First-principles data

Sc2CrF8 (C2/m), (110) surface, 5.1 Å film by r²SCAN -> γ_surf 0.62 J m-2
MgMo4Ir5 (P4/mmm) by HSE03 -> calculated band-gap energy 0.00 eV
SrPtGa6 (P4/mmm), neutral hydrogen interstitial (H_i), 32-atom host supercell, chemical potentials taken from the elemental phases by PET-MAD-S 1.6 (machine-learned potential) -> formation energy E_f 0.58 eV
Pd2In(010) (Pnma), 8.4 Å thin film by r2SCAN+SOC -> density of states N(E) averaged over approximately EF ± 0.2 eV 0.411 states/eV per atom
Ta2GaC MAX phase (P63/mmc), substitutional bismuth on the tantalum site (Bi_Ta), 1 of 16 replaced by PET-OMat-S (machine-learned potential) -> energy of substitution 5.31 eV
Ti2Ni (Fd-3m), substitutional gallium on the nickel site (Ga_Ni), 1 of 8 replaced by MS1 -> density of states N(E) averaged over approximately EF ± 0.4 eV 1.163 states/eV per atom
Fe2Hf3Si4(010) (C2/m), 7.8 Å thin film by HSEsol -> vacuum work function 4.42 eV
Ta3Ru (Fm-3m), (110) surface, 6.8 Å film by HSE06 -> calculated band-gap energy 0.00 eV
YbBr2 (Pnnm), (010) surface, 16.9 Å film by r²SCAN -> γ_surf 0.30 J m-2
BaSb2B2O7 (R32), substitutional mercury on the boron site (Hg_B), 1 of 6 replaced by DSH (remark: doubtful) -> calculated largest gap near EF 2.280 eV
Np2Rh2In (P4/mbm) by r²SCAN -> net magnetization 1.39 μB/atom
CrMoCN (P-3m1) by mBEEF -> density of states N(E) averaged over approximately EF ± 0.4 eV 0.390 states/eV per atom